DFT results

Ti2Ta5Nb in I4/mmm, no. 139 by DFT (LDA) => density of states N(E) averaged over approximately EF ± 0.4 eV 1.527 states/eV per atom
KAlSiO4 in I-4, no. 82, neutral aluminum vacancy, 28-atom cell, from the pure elements by DFT-r2SCAN => energy of formation 14.21 eV
In5NAs4 in Imm2, no. 44, iron replacing indium (next to 2 N), 1 in 15 by DFT-PBEsol (remark: doubtful: it relaxed to a cell whose proportions differ from the given one's by over 8%) => substitution energy E_sub 1.72 eV
Hf5NbFe4(110) in P4/mmm, no. 123, 4.4 Å film by DFT-r2SCAN (remark: doubtful) => density of states N(E) averaged over approximately EF ± 0.2 eV 1.041 states/eV per atom